DFT results

LaGaTiO5 in C2/c, (11-2) surface, ending in O over O and O by r2SCAN => surface energy 1.0 J/m2
orthorhombic AlMoO₇V in Pnma, (100)-oriented surface, outermost layer O, subsurface MoO₂ by r2SCAN => surface energy 0.4 J/m2